MgZnO2 in P-3m1, -1.2% uniaxial strain along [11-20]
functional: r2SCAN meta-GGA
electron effective mass m*: 0.35 m_e

Al4TeSe2S in P3m1
functional: PBE+D3(BJ)
electron effective mass m*: 0.69 m_e

Ta3VO10 in Amm2, lattice parameters set to Ta3NbO10 values
functional: GGA-PBE
remark: doubtful
electron effective mass m*: 2.10 m_e

ordered InSe0.75S0.25 in P3m1, +0.75% biaxial strain parallel to (0001)
functional: PBE+D3(BJ)
electron effective mass m*: 0.08 m_e

MgLaLuO4 in I4mm
functional: r2SCAN meta-GGA
electron effective mass m*: 0.55 m_e

CrO3 in Ama2
functional: r2SCAN meta-GGA
remark: doubtful
electron effective mass m*: 6.61 m_e

TiSn3S8, sheet
functional: WC
electron effective mass m*: 0.39 m_e

In2GaAlO6 in R3, +3% biaxial strain in the (0001) plane, other dimensions held
functional: r2SCAN+D4
electron effective mass m*: 0.23 m_e

Sb2SSeI2 in Pmn21, under uniaxial strain of +1.2% in the [010] direction
functional: PBE+D3(BJ)
electron effective mass m*: 0.32 m_e

ordered Cd0.2Zn0.8S in I-4m2
functional: DFT-LDA
electron effective mass m*: 0.16 m_e

In3GaSe3S in P3m1
functional: PBE+D3(BJ)
electron effective mass m*: 0.08 m_e

ScInGa2O6 in R3, -1.5% biaxial strain parallel to (0001), zero out-of-plane strain
functional: DFT-LDA
electron effective mass m*: 0.32 m_e

HfSiO4 in F-43m
functional: GGA-PBEsol
electron effective mass m*: 0.65 m_e

BaPbSn2O6 in Cm
functional: r2SCAN meta-GGA
electron effective mass m*: 0.25 m_e

CdGaAlSe4 in I-4
functional: DFT-LDA
electron effective mass m*: 0.15 m_e

In2GaN3 in I4/mmm, lattice parameters set to Sc2GaN3 values
functional: GGA-PBE
remark: doubtful
electron effective mass m*: 0.27 m_e

SnMgO2, two-dimensional crystal, biaxial strain ε_∥ = +2%
functional: DFT-LDA
remark: doubtful: it relaxed to a cell whose proportions differ from the given one's by over 8%
electron effective mass m*: 0.87 m_e

InGa2P3 in Cm
functional: DFT-LDA
electron effective mass m*: 0.17 m_e

PbCdGeSe4 in I-4
functional: GGA-PBEsol
electron effective mass m*: 0.69 m_e

ordered Ga0.5Al1.5O3 in Cm
functional: PW91
electron effective mass m*: 0.34 m_e

Sc3InGa2N6 in C2/c
functional: r2SCAN meta-GGA
remark: doubtful
electron effective mass m*: 0.62 m_e

LaPb2TaO6 in C2/m
functional: GGA-PBE
electron effective mass m*: 0.37 m_e

Cs2LiBiCl6 in P4/mmm
functional: GGA-PBE
electron effective mass m*: 0.24 m_e

PbSe, two-dimensional crystal, biaxial strain ε_∥ = +2%
functional: LAK
electron effective mass m*: 0.15 m_e

ordered MgS0.5Se0.5 in P-4m2
functional: GGA-PBEsol
electron effective mass m*: 0.23 m_e

Sc3In3AlN7 in Cm, +3% biaxial strain parallel to (001)
functional: mBJ
remark: doubtful
electron effective mass m*: 0.27 m_e

Pb2HfTiO6 in Pmm2
functional: GGA-PBE
remark: doubtful
electron effective mass m*: 1.16 m_e

rhombohedral Al4C3 in R-3m
functional: GGA-PBE
electron effective mass m*: 0.35 m_e

Sc2InGaO6 in Cm
functional: r2SCAN meta-GGA
electron effective mass m*: 0.43 m_e

ScInO3 in R32
functional: MS2
electron effective mass m*: 0.35 m_e

Pb2Hg3Se5 in I-4m2
functional: GGA-PBEsol
electron effective mass m*: 0.29 m_e

ordered GaSe0.75S0.25 in P3m1
functional: DFT-LDA
electron effective mass m*: 0.16 m_e